Calculated properties

AM05 predicts that the (1 0 0) surface of stishovite (SiO2) (P4_2/mnm) (14.7-Å-thick slab) has an E_vac − E_VBM of 8.43 eV. In experiments on SiO2 (amorphous), the ionisation energy is 9.4 eV. PBEsol gives the (001) surface of AgPdMn2As2 (P-4m2) (19.5 Å film) (remark: not the ground state) a calculated band gap of 0.00 eV. r2SCAN predicts that hexagonal Hf3CN2 (P6_322) has a N(E) within ~0.4 eV of EF of 0.248 states/eV per atom. PET-OMat-S+D3(BJ) (machine-learned potential) predicts that monoclinic Sc5AlN6 (P2/m) has a polycrystalline shear modulus in the Voigt-Reuss-Hill approximation of 155.6 GPa, a polycrystalline Young's modulus (Hill) of 375.3 GPa, a Hill-averaged Poisson ratio of 0.206, a polycrystalline longitudinal sound velocity of 9.870 km s⁻¹, a transverse wave speed cT in a polycrystalline solid of 6.006 km s⁻¹ and a ΘD (elastic) of 894.4 K. MACE-MPA-0 (machine-learned potential) predicts that the (0001) surface of 4H hexagonal Ag (11.7-Å-thick slab) has a γ_surf of 0.70 J/m². Experimentally, Ag (Fm-3m) has a mean surface energy of 1.13 J/m². PBE gives the (001) surface of W2C (Pbcn) (5.2 Å film) (remark: doubtful: it includes the strain energy of another functional's geometry) a γ_surf of 3.12 J/m². rev-vdW-DF2 predicts that the (0001) surface of hexagonal Tl3Pb (P6_3/mmc) (8.4-Å-thick slab) (remark: doubtful: it includes the strain energy of another functional's geometry) has a γ_surf of 0.35 J/m². PBEsol predicts that a Kr_i^0 center in orthorhombic ZrO2 (Ccce) (biaxially strained by +2% in the (110) plane, supercell of 24 atoms, zirconium-rich) has an E_form of 7.96 eV. PBE gives triclinic InSbTe3 (P-1) a N(E) within ~0.4 eV of EF of 0.381 states/eV per atom. r²SCAN+rVV10 gives CuAu-ordered InGaSb2 (P-4m2) a volume of 31.6 Å^3/atom. PBEsol predicts that vanadium at the W position in tetragonal MoWO6 (P4mm) (substituted fraction x = 1/4) (remark: doubtful) has a total spin magnetic moment of the cell of 0.104 μ_B and a maximum local spin moment of 0.009 μ_B. RPBE predicts that tetragonal MgZnF4 (P-42_1m) (remark: doubtful: it includes the strain energy of another functional's geometry) has a ΔHf of -2.89 eV/atom.